First-principles data

Calculations on the reaction CH3OH* → CH2OH* + H* on Mo(321) precovered with 7.2 Cl per nm² (1.11 nm² cell) with harmonic transition-state theory on rev-vdW-DF2 (remark: this method missed its lab check on clean surfaces' barriers) yield a log10 of the forward rate constant in s⁻¹ at 200 °C of 0.2, a log10 of the forward rate constant in s⁻¹ at 300 °C of 2.4, a log10 of the forward rate constant in s⁻¹ at 400 °C of 4.0, a base-10 logarithm of the per-site reverse rate constant in s⁻¹ at 300 °C and unit coverages of 2.5 and a log10 γ (reaction probability per gas-phase collision with the surface, no blocking by the layer, 300 °C) of -6.5.
Calculations on the reaction Ru(C6H6)(chd)* → Ru(cyclo[CCHCHCHCHCH])(chd)* + H* on Ru(10-15) precovered with 5.9 O per nm² (1.69 nm² cell, chd: 1,3-cyclohexadiene) with harmonic transition-state theory on RPBE//rev-vdW-DF2 (remark: the layer rearranges into a higher form than its reference, and a lower one may exist; an adsorbate's ring lies on the surface, and has nearly left its metal; the search may have missed a lower arrangement of the layer; may be too fast, as any rise to the separated fragments isn't counted) yield a log10 of the forward rate constant in s⁻¹ at 200 °C of 8.0, a log10 of the forward rate constant in s⁻¹ at 300 °C of 8.9 and a log10 of the forward rate constant in s⁻¹ at 400 °C of 9.5.
Calculations on the reaction NHNH* → 2 NH* on Ir(100) with harmonic transition-state theory on rev-vdW-DF2 (remark: this method missed its lab check on barriers) yield a log10 of the forward rate constant in s⁻¹ at 200 °C of 8.4, a log10 of the forward rate constant in s⁻¹ at 300 °C of 9.3, a log10 of the forward rate constant in s⁻¹ at 400 °C of 9.9, a base-10 logarithm of the per-site reverse rate constant in s⁻¹ at 300 °C and unit coverages of 3.1 and a log₁₀ of the surface reaction probability per collision from the gas phase at 300 °C of 0.0.
With harmonic transition-state theory on optB88-vdW//rev-vdW-DF2, we obtain for the reaction CH3NH* → CH3* + NH* on Al-terminated NiAl(100) (remark: the same calculation in rev-vdW-DF2 missed its lab check on barriers) a log10 of the forward rate constant in s⁻¹ at 200 °C of -7.2, a log10 of the forward rate constant in s⁻¹ at 300 °C of -3.4, a log10 of the forward rate constant in s⁻¹ at 400 °C of -0.8 and a base-10 logarithm of the per-site reverse rate constant in s⁻¹ at 300 °C and unit coverages of -10.1.
With harmonic transition-state theory on r²SCAN+rVV10//rev-vdW-DF2, we obtain for the loss of one O atom from adsorbed CH$_3$O to the Rh(100) surface, leaving CH$_3$* and O* (remark: the same calculation in rev-vdW-DF2 missed its lab check on barriers) a log10 of the forward rate constant in s⁻¹ at 200 °C of -2.1, a log10 of the forward rate constant in s⁻¹ at 300 °C of 0.6, a log10 of the forward rate constant in s⁻¹ at 400 °C of 2.5 and a base-10 logarithm of the per-site reverse rate constant in s⁻¹ at 300 °C and unit coverages of -3.2.
Calculations on the reaction H2* → 2 H* on Al/Cu-terminated θ-CuAl2(101) with harmonic transition-state theory on r²SCAN+rVV10//rev-vdW-DF2 (remark: the same calculation in rev-vdW-DF2 missed its lab check on barriers; only an estimate, as no saddle converged) yield a log10 of the forward rate constant in s⁻¹ at 200 °C of 6.2, a log10 of the forward rate constant in s⁻¹ at 300 °C of 6.8, a log10 of the forward rate constant in s⁻¹ at 400 °C of 7.2, a base-10 logarithm of the per-site reverse rate constant in s⁻¹ at 300 °C and unit coverages of 3.3 and a log₁₀ of the surface reaction probability per collision from the gas phase at 300 °C of -4.7.
With harmonic transition-state theory on r²SCAN+rVV10//rev-vdW-DF2, we obtain for the reaction Sc(cyclo[C(CH2)CHCHCHCH])(MeCp)* → Sc(MeCp)* + cyclo[C(CH2)CHCHCHCH]* on Sc/Si-terminated ScSi(010) (axes c < a < b) (remark: the same calculation in rev-vdW-DF2 missed its lab check on barriers; DFT didn't follow the whole path) a log10 of the forward rate constant in s⁻¹ at 200 °C of -3.7, a log10 of the forward rate constant in s⁻¹ at 300 °C of -0.6, a log10 of the forward rate constant in s⁻¹ at 400 °C of 1.6 and a base-10 logarithm of the per-site reverse rate constant in s⁻¹ at 300 °C and unit coverages of 5.0.
With harmonic transition-state theory on optB88-vdW//rev-vdW-DF2, we obtain for the reaction Ni(tmeda)Cl2* → Ni(tmeda)Cl* + Cl* on Ni/Si-terminated NiSi(111) precovered with 5.2 CH3 per nm² (1.54 nm² cell, tmeda: tetramethylethylenediamine) (remark: the same calculation in rev-vdW-DF2 missed its lab check on clean surfaces' barriers; DFT didn't follow the whole path; may be too fast, as any rise to the separated fragments isn't counted) a log10 of the forward rate constant in s⁻¹ at 200 °C of 2.6, a log10 of the forward rate constant in s⁻¹ at 300 °C of 4.4, a log10 of the forward rate constant in s⁻¹ at 400 °C of 5.6 and a log10 γ (reaction probability per gas-phase collision with the surface, no blocking by the layer, 300 °C) of -6.2.
With harmonic transition-state theory on r²SCAN+rVV10//rev-vdW-DF2, we obtain for SiH$_3$N(CH$_3$)$_2$* splitting into N(CH$_3$)$_2$* and SiH$_3$* on the (112) facet of tetragonal MoSi$_2$, Si-terminated, with 2.4 (CH$_3$)$_3$CN per nm² preadsorbed (in-plane cell area 1.65 nm²) (remark: the same calculation in rev-vdW-DF2 missed its lab check on clean surfaces' barriers; DFT didn't follow the whole path; may be too fast, as any rise to the separated fragments isn't counted) a log10 of the forward rate constant in s⁻¹ at 200 °C of -2.0, a log10 of the forward rate constant in s⁻¹ at 300 °C of 0.0, a log10 of the forward rate constant in s⁻¹ at 400 °C of 1.5 and a log10 γ (reaction probability per gas-phase collision with the surface, no blocking by the layer, 300 °C) of -13.0.
Calculations on the reaction tmm* → CH2C(CH)CH2* + H* on Al/Ru-terminated RuAl(110) (tmm: trimethylenemethane) with harmonic transition-state theory on rev-vdW-DF2 (remark: this method missed its lab check on barriers) yield a log10 of the forward rate constant in s⁻¹ at 200 °C of 9.1, a log10 of the forward rate constant in s⁻¹ at 300 °C of 9.7, a log10 of the forward rate constant in s⁻¹ at 400 °C of 10.2 and a base-10 logarithm of the per-site reverse rate constant in s⁻¹ at 300 °C and unit coverages of 8.4.
With harmonic transition-state theory on optB88-vdW//rev-vdW-DF2, we obtain for the reaction Pt(CH3)2(cod)* → Pt(cyclo[CH2CH2CHCHCH2CHCHCH])(CH3)2* + H* on Pt(111) (cod: 1,5-cyclooctadiene) (remark: the same calculation in rev-vdW-DF2 missed its lab check on barriers; it probably has a faster way to split) a log10 of the forward rate constant in s⁻¹ at 200 °C of 9.8, a log10 of the forward rate constant in s⁻¹ at 300 °C of 10.6, a log10 of the forward rate constant in s⁻¹ at 400 °C of 11.1 and a log₁₀ of the surface reaction probability per collision from the gas phase at 300 °C of 0.0.
Calculations on the reaction O2* → 2 O* on Al/Cu-terminated η2-CuAl(001) (axes b < c < a) with harmonic transition-state theory on RPBE//rev-vdW-DF2 (remark: the saddle has no imaginary mode on a rigid slab; it probably has a faster way to split; the saddle is mainly another motion than the bond's breaking) yield a log10 of the forward rate constant in s⁻¹ at 200 °C of 11.8, a log10 of the forward rate constant in s⁻¹ at 300 °C of 11.9, a log10 of the forward rate constant in s⁻¹ at 400 °C of 12.0, a base-10 logarithm of the per-site reverse rate constant in s⁻¹ at 300 °C and unit coverages of -20.9 and a log₁₀ of the surface reaction probability per collision from the gas phase at 300 °C of 0.0.